Computed values

GGA-PBEsol run on antipolar orthorhombic (Pbca) ZrO2 with Nb on 6.25% of the cation sites and N on 3.12% of the anion sites, stress-free, one quasi-random Zr30Nb2O62N2 cell (remark: not checked against measurements) finished: shortest pseudocubic lattice parameter = 5.013 angstrom, intermediate pseudocubic lattice parameter = 5.065 angstrom, largest pseudocubic lattice parameter = 5.243 angstrom
HSE06 (partly with r2SCAN force constants) + T-matrix and Boltzmann transport run on beta-Si3N4 (P63/m), Cd on Si's site, charge -2, no free-carrier scattering, averaged over directions (remark: the same calculation in r2SCAN missed its lab check on dopants that give free carriers; the defect's scattering is probably a little low; rough, as it's largely extrapolated to long waves; this method makes the pure crystal's conductivity far too high) finished: lattice part of the thermal conductivity at 300 K with 1 × 10²¹ defects per cm³ = 17.3 W/(m·K)
r2SCAN with half a core hole run on a-InGaZnO (In:Ga:Zn = 10:1:1), O atom (of a hydroxyl; neighbours In at 2.14 Å (which has 5 O), In at 2.20 Å (6 O); H at 0.977 Å; 0.98 Å from the defect) at interstitial H (charge +1; as a hydroxyl; nearest metals In at 2.6 Å, Ga at 2.7 Å, In at 2.7 Å, In at 3.3 Å and In at 3.4 Å), 1 eV broadening applied, energy calibrant: measured ZnO peak (remark: not checked against measurements; a learned potential made the glass; includes a lasting rearrangement of the glass) finished: O K-edge σ_abs at peak 1 of 3 = 0.87 Mb, O K-edge XAS intensity at the top of peak 2 of 3 (as a cross section) = 1.38 Mb, O K-edge XANES intensity at the top of peak 3 of 3 (as a cross section) = 0.42 Mb
ωB97M-V/C-PCM//B3LYP-D4 run on aqueous wet-etch step in which water breaks the Si-Br bond of the post-halogen-etch silicon model cluster Si(SiH₃)₃-Br, no extra explicit H2O, [etchant] = 1 M, direct route, no adduct (remark: this method missed its lab check; no saddle was found, so a constrained structure stands in for it) finished: activation free energy with respect to the isolated reactants at 25 °C (Si–O formation with Si–Br scission) = 93.6 kJ/mol
TASK run on O vacancy near the amorphous SiO₂/β-Ga₂O₃(2̄01) interface, 1.7 Å into β-Ga₂O₃ from interface 2, site bonded to 3 Ga (remark: one site in one model; a metastable level in HSE06; a nearby site is lower; a lower state of another sort isn't counted; includes a wider rearrangement of the stack; not converged with the cell's size; the same calculation in HSE06 missed its lab check) finished: ε(+2/+1) above the β-Ga₂O₃ valence band maximum = 2.06 eV
HSE06 at r2SCAN's lattice run on zinc-blende GaAs (F-43m), B on Ga's site next to O on As's site, charge -1, Cs symmetry, local vibrational mode: the 3rd highest of 4 finished: harmonic mode frequency ω (64-site supercell, Brillouin zone sampled at one point) = 462 1/cm
r2SCAN meta-GGA run on cadmium(II) telluride (F4̄3m), decohesion between adjacent (100) planes, interlayer spacing 1.64 Å at the cut, Te termination on one face and Cd on the other finished: energy per unit area to pull the two half-crystals rigidly apart by 0.15 Å = 0.028 J/m², energy per unit area to pull the two half-crystals rigidly apart by 0.3 Å = 0.105 J/m², energy per unit area to pull the two half-crystals rigidly apart by 0.45 Å = 0.223 J/m², energy per unit area to pull the two half-crystals rigidly apart by 0.6 Å = 0.370 J/m², energy per unit area to pull the two half-crystals rigidly apart by 0.8 Å = 0.598 J/m², energy per unit area to pull the two half-crystals rigidly apart by 1 Å = 0.844 J/m²
r2SCAN meta-GGA run on Li interstitial in a-TeO₂, total cell charge +1, mean over cells of the lowest-energy site (remark: a learned potential made the glass) finished: Bader partial charge of lithium = 0.90 e, total magnetic moment = 0.0 μ_B
PBEsol ΔSCF on r2SCAN+rVV10 geometries run on hydroxylated anatase TiO2(001), with 4.7 terminal OH per nm², surface O atom (bonded to Ti; accepting an H bond from N, accepting 2 H bonds from O; 0.2 Å below the adsorbate-free surface's top heavy atom) beside reacted HNMe2 (turned into C2H8N (with H from the slab, with no bond to the surface)), coverage 0.78 per nm² (remark: the real surface's full reconstruction is left out; other products may be lower) finished: O 1s BE (vs. E_vac of the adsorbate-free surface, one-point calibration to experiment) = 535.44 eV, O 1s CLS relative to the substrate component = -0.25 eV
one-shot HSE06 on r2SCAN+rVV10 orbitals and geometries run on Pca2_1 HfO₂ (011) slab in vacuum (8 cation layers), P_s along c, 2 × (OH⁻ on the + face, H⁺ on the − face) adsorbed per cell of area 37 Å² (remark: not checked against measurements; includes the effect of the field from its faces' net charge; the bare film is only metastable; it may have no barrier to the lower form; only metastable) finished: adsorption energy ΔE_ads of H₂O on the bare slab, normalized per pair of surface charges added (negative if stabilizing) = -1.389 eV
r2SCAN meta-GGA run on hafnium(IV) carbide (Fm3̄m), Ag(Hf) defect (remark: not checked against measurements) finished: defect formation energy of dissolved Ag, chemical potentials fixed by bulk Ag and bulk Hf = 7.78 eV
r2SCAN meta-GGA run on a-InGaZnO (In:Ga:Zn = 1:1:2), O atom (bonded to 1 Ga and 3 Zn; 3.59 Å from the defect) at interstitial H (charge -1; as a hydroxyl; nearest metals Ga at 2.3 Å, Ga at 2.4 Å, In at 2.8 Å, In at 2.8 Å and Zn at 2.9 Å) (remark: such values missed their lab check; a learned potential made the glass; it may ionize in a larger cell; metals trap two of the electrons, and in HSE06 such forms are almost never as stable as charge +1; includes a lasting rearrangement of the glass) finished: nuclear quadrupole coupling constant C_Q of ¹⁷O = 2.09 MHz, η_Q = 0.87
r2SCAN meta-GGA run on normal Si–O bond near the SiO₂/SiC interface on the polar faces of the 4H polytype, in interface model 3, 0.2 Å into the amorphous SiO2 from interface 1, the Si face, (0001), of 4H-SiC against SiO2, total charge 0, reaction: Si-O + HF → Si-F + H-O (remark: one path at one site in one model; only H's modes are counted, with one too many at the saddle; not checked against measurements) finished: ΔZPE of the forward barrier for H = 0.013 eV, zero-point energy correction to the forward activation energy, with deuterium = 0.010 eV, zero-point contribution to the barrier of the back reaction with hydrogen = 0.001 eV, ΔZPE‡_rev (D) = 0.000 eV, zero-point energy of the products minus that of the reactants, with hydrogen = 0.013 eV, ZPE correction to ΔE_rxn with D in place of H = 0.009 eV
HSE06 at r2SCAN's lattice run on ordered Hf₀.₅Zr₀.₅O₂ (Pc), nearest-neighbor N(O)–Al(Zr) pair, polar orthorhombic phase, Hf and Zr in alternate (001) planes, charge +3, at a 3-fold site of O, C1 symmetry, local vibrational mode: the highest of 2 (remark: its lab check passed, but had no case like this) finished: harmonic wavenumber ν̃ = 1237 1/cm
ωB97X-D3(BJ) run on exchange reaction HfI₄(g) + BCl₃(g) → HfClI₃(g) + BCl₂I(g) finished: Hf–Cl internuclear separation for the new bond in the first-listed product = 2.31 angstrom, Mayer bond order between the newly bonded Hf and Cl atoms in the first product = 1.20, Hirshfeld charge of Hf in the first product = 0.45 e, new B–I bond length in the second product = 2.11 angstrom, Mayer bond order of the new B-I bond in the second product = 1.32, Hirshfeld charge on B in the second product = 0.11 e
RPBE//rev-vdW-DF2 run on OH/Ir(100), lateral cell area: 1.19 nm² (remark: at best metastable in rev-vdW-DF2) finished: E_form per adsorbate (mean, 15.1 nm⁻², reference states H₂O(g), H₂(g)) = 0.59 eV